[r²SCAN] MgHfS2 (P63/mmc): rigidity modulus = 78 GPa, elastic modulus = 191 GPa
[r²SCAN+rVV10] ilmenite-type LiAsO3 (R-3): rigidity modulus = 58 GPa, elastic modulus = 148 GPa
[r²SCAN+rVV10] HgSn₄Se₄ (C2/m, #12): rigidity modulus = 13 GPa, elastic modulus = 32 GPa
[r²SCAN] Sc₂ZrMoN₄ (P1̄, #2): rigidity modulus = 160 GPa, elastic modulus = 394 GPa
[r²SCAN] Rh₄ZnGa₂Bi (I4/mmm, #139): rigidity modulus = 23 GPa, elastic modulus = 61 GPa
[r²SCAN] Hf3Si4SbTe (Cmcm): rigidity modulus = 75 GPa, elastic modulus = 184 GPa
[r²SCAN+rVV10] LaGaSi (I4₁md, #109): rigidity modulus = 56 GPa, elastic modulus = 138 GPa
[r²SCAN+rVV10] BaNiO₂ (Cmcm, #63): rigidity modulus = 35 GPa, elastic modulus = 93 GPa
[r²SCAN] AlZr6N4 (Cmcm): rigidity modulus = 113 GPa, elastic modulus = 282 GPa
[r²SCAN] TaIr₃Pd₂ (P3̄m1, #164): rigidity modulus = 137 GPa, elastic modulus = 353 GPa
[r²SCAN+rVV10] K₂NaZn₄InF₁₂ (Imm2, #44): rigidity modulus = 34 GPa, elastic modulus = 90 GPa
[r²SCAN] Cd4SeS3 (I-42m): rigidity modulus = 17 GPa, elastic modulus = 45 GPa
[r²SCAN+D4] ScI₂ (P3̄m1, #164): rigidity modulus = 9 GPa, elastic modulus = 23 GPa
[r²SCAN] MgCrO₄ (P6₃mc, #186): rigidity modulus = 52 GPa, elastic modulus = 130 GPa
[r²SCAN] Rh₇Au₅Be₁₀ (Amm2, #38): rigidity modulus = 74 GPa, elastic modulus = 196 GPa
[r²SCAN] BaY₂Zr₆N₉ (C2/m, #12): rigidity modulus = 137 GPa, elastic modulus = 336 GPa
[r²SCAN] Gd₁₆MnSi₇O₄₀ (P1, #1): rigidity modulus = 57 GPa, elastic modulus = 150 GPa
[PBEsol] Pr₂HoTaN₄ (C2/c, #15): rigidity modulus = 120 GPa, elastic modulus = 296 GPa
[r²SCAN] Pd7InBi13 (R3): rigidity modulus = 21 GPa, elastic modulus = 58 GPa
[r²SCAN] Y₆Cu₂₃ (Fm3̄m, #225): rigidity modulus = 38 GPa, elastic modulus = 102 GPa
[r²SCAN] CaY₂V₂Si₃O₁₂ (I4₁/acd, #142): rigidity modulus = 77 GPa, elastic modulus = 199 GPa
[r²SCAN+rVV10] LiPtZn2 (Fm-3m): rigidity modulus = 34 GPa, elastic modulus = 94 GPa
[r²SCAN] RuIr (R3̄m, #166): rigidity modulus = 216 GPa, elastic modulus = 541 GPa
[PBEsol] Hf8BC3N4 (R-3m): rigidity modulus = 187 GPa, elastic modulus = 451 GPa
[r²SCAN+rVV10] MgPd₃TlSb (P3m1, #156): rigidity modulus = 23 GPa, elastic modulus = 64 GPa
[r²SCAN] PbLu₅Y₆O₁₈ (Pm, #6): rigidity modulus = 61 GPa, elastic modulus = 160 GPa
[r²SCAN] Fe4Ni18AlB6 (Imm2): rigidity modulus = 96 GPa, elastic modulus = 253 GPa
[r²SCAN] Zn(OH)F (Pnma, #62): rigidity modulus = 33 GPa, elastic modulus = 88 GPa
[r²SCAN] Sc₂Ti₂N₃ (R3̄m, #166): rigidity modulus = 129 GPa, elastic modulus = 319 GPa
[r²SCAN] LiAg₃Ge₂O₆ (P6₃/mcm, #193): rigidity modulus = 48 GPa, elastic modulus = 130 GPa
[r²SCAN+rVV10] NaMg2GaTe4 (Pmn21): rigidity modulus = 10 GPa, elastic modulus = 27 GPa
[r²SCAN+rVV10] Co₂Sb₃As (P2₁, #4): rigidity modulus = 81 GPa, elastic modulus = 199 GPa